First-principles data

Formula; System; Method; Remark; Result
the reaction RuOF4* → RuOF3* + F* on Ru(0001) precovered with 7.9 NH per nm²; 1.02 nm² cell; harmonic transition-state theory on RPBE//rev-vdW-DF2; "the barrier may be too high, as the path starts above the reactants' lowest state; the layer rearranges into a higher form than its reference, and a lower one may exist; may be too fast, as any rise to the separated fragments isn't counted"; log10 γ (reaction probability per gas-phase collision with the surface, no blocking by the layer, 300 °C) 0.0
the reaction Ir(EtCp)(chd)* → Ir(cyclo[C(CHCH3)CHCHCHCH])(chd)* + H* on Ir(111) precovered with 3.7 NH per nm²; 1.61 nm² cell, chd: 1,3-cyclohexadiene; harmonic transition-state theory on optB88-vdW//rev-vdW-DF2; "the same calculation in rev-vdW-DF2 missed its lab check on clean surfaces' barriers; the layer has a lower arrangement that the search missed; the search may have missed a lower arrangement of the layer; any barrier to entering the layer is left out; may be too fast, as any rise to the separated fragments isn't counted"; log10 γ (reaction probability per gas-phase collision with the surface, no blocking by the layer, 300 °C) -5.9
reaction HCOOH* → HCO* + OH* on Rh(111) precovered with 2.5 Me-amd per nm²; 1.57 nm² cell, Me-amd: N,N'-dimethylacetamidinate; harmonic transition-state theory on optB88-vdW//rev-vdW-DF2; "the same calculation in rev-vdW-DF2 missed its lab check on clean surfaces' barriers; the barrier may be too high, as the path starts above the reactants' lowest state; any barrier to entering the layer is left out"; log10 γ (reaction probability per gas-phase collision with the surface, no blocking by the layer, 300 °C) -0.6
surface reaction MoO2Br2_ads → MoO2Br_ads + Br_ads on Mo(110) with 23.2 × 10¹⁴ cm⁻² of preadsorbed B; slab area 1.12 × 10⁻¹⁴ cm² per cell; harmonic transition-state theory on RPBE//rev-vdW-DF2; "the saddle has no imaginary mode on a rigid slab; may be too fast, as any rise to the separated fragments isn't counted"; log₁₀ of the surface reaction probability per collision from the gas phase at 300 °C -3.4
the reaction Al(CH3)2Cl* → Al(CH3)Cl* + CH3* on Al/Sc-terminated Al3Sc(111) precovered with 4.3 N(CH3)2 per nm²; 1.16 nm² cell; harmonic transition-state theory on rev-vdW-DF2; "this method missed its lab check on clean surfaces' barriers; the saddle has no imaginary mode on a rigid slab; the layer rearranges into a higher form than its reference, and a lower one may exist; may be too fast, as any rise to the separated fragments isn't counted"; log10 γ (reaction probability per gas-phase collision with the surface, no blocking by the layer, 300 °C) -15.6
the reaction Si3H8* → SiH3SiHSiH3* + H* on Si-terminated Mo3Si(110) precovered with 3.7 PF3 per nm²; 1.35 nm² cell; harmonic transition-state theory on rev-vdW-DF2; "this method missed its lab check on clean surfaces' barriers; the barrier may be too high, as the path starts above the reactants' lowest state; the layer rearranges into a higher form than its reference, and a lower one may exist"; log10 γ (reaction probability per gas-phase collision with the surface, no blocking by the layer, 300 °C) -1.6
reaction Mo(C6H6)2* → Mo(cyclo[CCHCHCHCHCH])(C6H6)* + H* on Si-terminated tetragonal MoSi2(112) precovered with 1.2 C6H6 per nm²; slab area 1.65 × 10⁻¹⁴ cm² per cell; harmonic transition-state theory on rev-vdW-DF2; "this method missed its lab check on clean surfaces' barriers; may be too fast, as any rise to the separated fragments isn't counted"; log10 γ (reaction probability per gas-phase collision with the surface, no blocking by the layer, 300 °C) -5.9
elementary step H2O* → OH* + H* on RhAl(110) (Al/Rh termination, AlCl precoverage 3.0 nm⁻²); slab area 1.01 × 10⁻¹⁴ cm² per cell; harmonic transition-state theory on optB88-vdW//rev-vdW-DF2; "the same calculation in rev-vdW-DF2 missed its lab check on clean surfaces' barriers; the search may have missed a lower arrangement of the layer; any barrier to entering the layer is left out"; log10 γ (reaction probability per gas-phase collision with the surface, no blocking by the layer, 300 °C) -1.7